Simulation summary

Q: What does rev-vdW-DF2//r2SCAN+rVV10 give for the reaction C6H4N3* + H2 → benzotriazole + H* at a full inhibitor layer of benzotriazole (bound by benzotriazole → C6H4N3* + ½ H2; 5.0 per nm²) on bare TiN(100) (1.78 nm² cell) (remark: r2SCAN+rVV10 missed its lab check on layers' densities and losses)?
A: The E_TS − E_IS, with the adsorbed state as initial state (IS) is 0.52 eV, the ΔE_TS (vs. separated reactants) is 0.39 eV, the ΔE_r for forming the adsorbed products from the non-interacting reactants is -0.07 eV, the ΔE, separated reactants → separated products is 1.65 eV and the desorption energy E_des of the gas-phase product is 1.73 eV.

Task: estimate the optB88-vdW//r2SCAN+rVV10 result for the reaction Ru(tmm)(CO)3 → C7H5O3Ru* + H* (by C-H scission; Ru(tmm)(CO)3 = tricarbonyl(trimethylenemethane)ruthenium) at a full inhibitor layer of acetone (bound by acetone → C3H5O* + ½ H2; 4.4 per nm²) on bare Ru(0001) surface (1.57 nm² cell) (remark: not checked against measurements; no path to this product was searched; the inhibitors move aside, over an unknown barrier).
Answer: ΔE_r for forming the adsorbed products from the non-interacting reactants 0.49 eV

Task: estimate the ωB97M-V//r2SCAN+rVV10 result for the reaction Ru(EtCp)2 → RuC14H17* + H* (Ru(EtCp)2 = bis(ethylcyclopentadienyl)ruthenium) at a full inhibitor layer of aniline (bound by aniline → C6H6N* + H*; 1.4 per nm²), less one molecule per cell, on a-SiO₂ in the dried state (surface concentration of free OH: 1.4/nm²) with Si sites that are strained and exposed (1.45 nm² cell) (remark: not checked against measurements; an unconfirmed saddle; crowded by its periodic images; one patch of a glass that a learned potential made; the slab has a lower form).
Answer: E_TS − E_IS, with the adsorbed state as initial state (IS) 0.91 eV

Task: estimate the optB88-vdW//r2SCAN+rVV10 result for the reaction MoF6 → MoF5* + F* at a full inhibitor layer of ethanol (bound by EtOH → C2H5O* + ½ H2; 6.7 per nm²) on bare W(110) surface (1.48 nm² cell) (remark: not checked against measurements).
Answer: ΔE_r for forming the adsorbed products from the non-interacting reactants -2.30 eV

Q: What does transition-state theory on optB88-vdW//r2SCAN+rVV10 give for the reaction O-H* + HfCl4 → O-HfCl3* + HCl at a full inhibitor layer of FC6H4NH2 (bound by FC6H4NH2 + OH* → C6H5NF* + H2O; 3.3 per nm²), less one molecule per cell, on amorphous HfO2 with 6.7 OH per nm² (1.19 nm² cell, gas at 10 Pa) (remark: not checked against measurements; one patch of a glass that a learned potential made; with estimated vibrations)?
A: The Arrhenius E_a of the reaction from the adsorbed state at 250 °C is 1.56 eV, the log k (base 10, k in s⁻¹) for the surface reaction from the adsorbed state at 250 °C is -1.9, the lg(k_rev/s⁻¹), T = 250 °C is 7.7 and the log10 of the reaction probability per impingement at T = 250 °C is 0.0.

Task: estimate the transition-state theory on optB88-vdW//r2SCAN+rVV10 result for the reaction [C4H7O2]* + Ru(EtCp)2 → EtCp* + [C4H7O2]Ru(EtCp)* (Ru(EtCp)2 = bis(ethylcyclopentadienyl)ruthenium) at a full inhibitor layer of butanoic acid (bound by nPrCOOH → C4H7O2* + ½ H2; 6.1 per nm²) on bare Cu(111) surface (1.48 nm² cell, gas at 10 Pa) (remark: not checked against measurements; a surface atom is drawn up, over an unknown barrier; from a constrained structure, not a true saddle; with estimated vibrations).
Answer: log k (base 10, k in s⁻¹) for the surface reaction from the adsorbed state at 250 °C -53.2